Simulation summary

KCr2Te4 in P2/m by r²SCAN+rVV10 → density of states at the Fermi level with spin-orbit coupling 0.24 per eV per atom